Calculated properties

Q: What does HSE06 on r²SCAN geometries give for a Ga atom (neighbours O at 1.77, 1.79 and 1.88 Å; nearest metal Zn at 2.94 Å; 1.78 Å from the defect) at an O vacancy (charge +1; the missing O was bonded to 2 Ga and 1 Zn; nearest metals Ga at 1.8 Å, Ga at 1.8 Å, Zn at 2.4 Å, Ga at 3.9 Å and In at 3.9 Å) in amorphous InGaZnO4 (remark: a learned potential made the glass; this form is never the stable one in HSE06)?
A: The s-orbital spin population in the atom's PAW sphere is 0.033 electrons, the on-site p spin magnetisation within the PAW radius is 0.071 electrons and the local d spin magnetization in the PAW sphere is 0.015 electrons.

Q: What does r²SCAN give for the 13 O atoms (those within 4 Å of the defect) at an O vacancy (charge 0; the missing O was bonded to 3 In and 1 Zn; nearest metals In at 1.7 Å, In at 1.9 Å, Zn at 2.2 Å, In at 2.7 Å and In at 3.5 Å) in amorphous In-Ga-Zn oxide (In:Ga:Zn = 5:1:3) (remark: not checked against measurements; a learned potential made the glass)?
A: The average defect-induced change in the initial-state O 1s binding energy of the same atoms is 0.06 eV.

Q: What does B2GP-PLYP-D3(BJ)//ωB97X-D3(BJ) give for the gas-phase dissociative electron attachment e⁻ + Ga(O)Me → GaO⁻ + CH3 (remark: not checked against measurements)?
A: The thermodynamic threshold energy at 0 K is 0.36 eV.

Q: What does transition-state theory on r²SCAN+rVV10 give for the reaction AlMe2(OiPr) → AlC4H10O* + CH3* (AlMe2(OiPr) = isopropoxodimethylaluminium) on amorphous SiO2 with 4.1 OH/nm² (1.45 nm² cell, gas at 10 Pa) (remark: this method missed its lab check on sticking probabilities; one patch of a glass that a learned potential made; the adsorbed and transition states count from slightly different forms of the surface; the slab has a lower form; with estimated vibrations)?
A: The log10(A / s⁻¹) for the reaction from the adsorbed state at 250 °C is 13.1 and the log10 of the first-order rate constant for reaction of the adsorbed species, in s⁻¹, at 250 °C is -22.3.

Task: estimate the scalar-relativistic LDA result for a single gas-phase pair of neutral Al and Fe atoms (lowest electronic state found, relative to the separate atoms) (remark: not checked against measurements).
Answer: energy relative to the separated atoms at R = 1 Å 52.61 eV, energy relative to the separated atoms at R = 1.1 Å 32.00 eV, energy relative to the separated atoms at R = 1.2 Å 19.62 eV, energy relative to the separated atoms at R = 1.3 Å 11.82 eV, energy relative to the separated atoms at R = 1.4 Å 7.164 eV and energy relative to the separated atoms at R = 1.5 Å 3.604 eV

Q: What does ωB97X-D3(BJ) give for gaseous AlEtCl⁺ (singlet, cation of: chloro(ethyl)aluminium)?
A: The E_ZPE is 1.827 eV.

Task: estimate the r²SCAN+rVV10 result for the reaction MoO2Br2 → MoO2Br* + Br* on native oxide of tungsten, modeled as amorphous WO3 with 4.1 OH per nm² (1.46 nm² cell) (remark: a structure isn't fully relaxed; one patch of a glass that a learned potential made).
Answer: bond distance of the new Mo-O bond in the final state 1.85 angstrom and bond distance of the new Br-W bond in the final state 2.49 angstrom

Q: What does dielectric-dependent range-separated hybrid r²SCAN give for an adatom of Cr on free-standing monolayer 2H-WSe2?
A: The upper end of the range of stable charges is 1 e and the q_min (stable charge states) is 0.00 e.

Task: estimate the r²SCAN+rVV10 result for the reaction Hf(NEtMe)4 → Hf(NEtMe)3* + NEtMe* (dissociative adsorption) on bare Al2O3(0001) (α phase) (1.37 nm² cell) (remark: not checked against measurements).
Answer: reactant adsorption energy (negative if bound) -6.22 eV, energy change on going from the separated reactants to the product -5.75 eV and E(product, best site found) − E(separated reactants) -6.16 eV

Q: What does transition-state theory on optB88-vdW//r²SCAN+rVV10 give for the reaction Hf(NMe2)4 → C8H23HfN4* + H* (by C-H scission; Hf(NMe2)4 = tetrakis(dimethylamido)hafnium) at a full inhibitor layer of butylamine (bound by BuNH2 → C4H10N* + ½ H2; 6.1 per nm²) on clean W(110) surface (1.48 nm² cell, gas at 10 Pa) (remark: not checked against measurements; from a constrained structure, not a true saddle; the final products' energy is unknown; the inhibitors move aside, over an unknown barrier; with estimated vibrations)?
A: The log10 of the net turnover frequency in s⁻¹ at 150 °C, neglecting competing reactions is -82.3, the log10 of the net turnover frequency in s⁻¹ at 250 °C, neglecting competing reactions is -67.9 and the log10 of the net turnover frequency in s⁻¹ at 350 °C, neglecting competing reactions is -58.1.

Q: What does r²SCAN-D4//rev-vdW-DF2 give for solid Ru(cod)(C7H7F) (C7H7F has SMILES Cc1ccc(F)cc1) (molecular crystal, space group P21/c, 4 formula units per primitive cell, an ordered model of a disordered crystal) (remark: the same calculation in rev-vdW-DF2 missed its lab check on differences between like compounds)?
A: The energy of sublimation in the static-lattice approximation is 101.7 kJ mol⁻¹, the Δ_subH at 298 K (approximated by static Δ_subE − 2RT) is 96.8 kJ mol⁻¹ and the D4 dispersion contribution to the static sublimation energy is 65.6 kJ mol⁻¹.

Task: estimate the HSE06 on r²SCAN geometries result for an O atom (neighbours Zn at 1.89 Å (which has 3 O), Zn at 1.95 Å (4 O), Zn at 1.96 Å (4 O), Zn at 2.06 Å (4 O); 2.47 Å from the defect) at interstitial H (charge 0; as H on metal; nearest metals Zn at 1.8 Å, Zn at 1.9 Å, Zn at 2.2 Å, Zn at 2.6 Å and Zn at 2.8 Å) in amorphous Ga-Zn oxide (Ga:Zn = 1:1) (remark: a learned potential made the glass; the structure isn't a minimum in HSE06; this form is never the stable one in HSE06).
Answer: s-orbital spin population in the atom's PAW sphere 0.004 electrons and on-site p spin magnetisation within the PAW radius 0.123 electrons